Ru(0001), with a quarter layer of O in hcp hollows (2×2), Cl atom (bonded to Si; one of 3 alike) of intact adsorbed Si2Cl6, coverage 0.99 per nm² by RPBE ΔSCF on r2SCAN+rVV10 geometries (remark: its lab check passed, but had no case like this; at best metastable, as a reacted form is lower) => Cl 2p3/2 binding energy (referenced to the Fermi level, calibrated to one measured line) 199.14 eV
methylated a-SiO2 representing SiOCH, with surface densities of 2.8 nm⁻² for Si-CH3 and 1.4 nm⁻² for OH, reaction [C4H7O2]* + Ru(tmm)(CO)3 → [C4H7O2]Ru(tmm)(CO)2* + CO (Ru(tmm)(CO)3 = tricarbonyl(trimethylenemethane)ruthenium) at a full inhibitor layer of butanoic acid (bound by nPrCOOH + OH* → C4H7O2* + H2O; 0.7 per nm²), 1.45 nm² cell, gas at 10 Pa by transition-state theory on HSE06-D3(BJ)//r2SCAN+rVV10 (remark: not checked against measurements; an unconfirmed saddle; one patch of a glass that a learned potential made; the slab may have a lower form; with estimated vibrations) => log10 of the first-order rate constant for reaction of the adsorbed species, in s⁻¹, at 250 °C -6.0
gas-phase reaction Ru(C2H5)Cp(CO) + HOSiH2OSiH2OH → RuH(OSiH2OSiH2OH)(C2H5)Cp(CO), second reactant: a molecular model of a pair of neighbouring silanols; surface modeled: silica by r2SCAN-D4//ωB97X-D3(BJ) (remark: not checked against measurements; a proton relay through the neighboring OH wasn't searched, and can be far lower) => 298 K activation enthalpy for the singlet channel measured from the separated-reactant asymptote 46.2 kJ mol⁻¹
amorphous InGaZnO4 (cooled at 3 K/ps), In atom (bonded to 6 O at 2.06 to 2.45 Å), defect-free, quenched sample 2 by LAK on r2SCAN geometries (remark: such values missed their lab check, which had only other elements; a learned potential made the glass) => nuclear quadrupole interaction constant C_Q(¹¹⁵In) 224 MHz